Calculated properties

CuCsTe in R3̄, No. 148, (101̄0) slab
functional: r2SCAN meta-GGA
remark: perhaps lowered by a distortion
surface formation energy: 0.2 J/m2

ReIr7 in Fm-3m, (211) surface
functional: r2SCAN meta-GGA
surface formation energy: 3.1 J/m2

La₂Li₃As₃ in P6₃/mcm, No. 193, (112̄1) slab
functional: r2SCAN+rVV10
surface formation energy: 0.7 J/m2

Hg3Zn7Si10As20 in C2, (105) surface
functional: r2SCAN meta-GGA
surface formation energy: 0.7 J/m2

Co2OsAl3 in P-3m1, (0001) surface
functional: r2SCAN meta-GGA
surface formation energy: 2.5 J/m2

Ra2InSb2F in P42/mcm, (100) surface
functional: r2SCAN+rVV10
remark: may be polar
surface formation energy: 0.7 J/m2

SnPdIrHf₂As in R3m, No. 160, (011̄5) slab
functional: r2SCAN meta-GGA
remark: may be polar
surface formation energy: 1.9 J/m2

AlMg₁₅Te₈Se₈ in Cm, No. 8, (111) slab
functional: r2SCAN meta-GGA
surface formation energy: 0.4 J/m2